Calculations on Al5Sb4P (C2) with r²SCAN+rVV10 yield a calculated density of 3.99 g/cm³, an energy above the lowest-energy combination of other phases of 27 meV per atom and a cohesive energy of the solid of 3.65 eV/atom. Calculations on Co3In2P4 (P2_1/m) with r²SCAN+rVV10 yield a calculated density of 6.29 g/cm³, an energy above the lowest-energy combination of other phases of 116 meV per atom, a cohesive energy of the solid of 4.14 eV/atom and a density of states at the Fermi energy of 0.42 per eV per atom. With r2SCAN meta-GGA, we obtain for LaPtSb (P6_3/mmc) a calculated density of 9.87 g/cm³, an energy above the lowest-energy combination of other phases of -92 meV per atom, a cohesive energy of the solid of 5.37 eV/atom and a density of states at the Fermi energy of 0.25 per eV per atom. Calculations on Sc2SnO5 (Cc) with r²SCAN+rVV10 yield a calculated density of 4.93 g/cm³, an energy above the lowest-energy combination of other phases of 60 meV per atom and a cohesive energy of the solid of 6.39 eV/atom. Calculations on In3Te4Br (C2) with rev-vdW-DF2 yield a calculated density of 5.34 g/cm³ and an energy above the lowest-energy combination of other phases of 49 meV per atom. With r²SCAN+rVV10, we obtain for ZnFeAl2Te6 (P1) (no spin) a calculated density of 5.28 g/cm³ and a cohesive energy of the solid of 3.08 eV/atom. Calculations on BaW2O7 (P2_1/c) with r²SCAN+rVV10 yield a calculated density of 7.72 g/cm³, an energy above the lowest-energy combination of other phases of -4 meV per atom and a cohesive energy of the solid of 6.57 eV/atom. With r2SCAN meta-GGA, we obtain for NaFeSe2 (P3m1) a calculated density of 4.06 g/cm³, an energy above the lowest-energy combination of other phases of 155 meV per atom and a cohesive energy of the solid of 3.33 eV/atom.